Computed values

When V2Tl (space group I4/mmm) is calculated with rSCAN, the volume is 16 Å³/atom. We ran WC on BaSrPtGa (space group R3m) and found that its volume is 35 Å³/atom.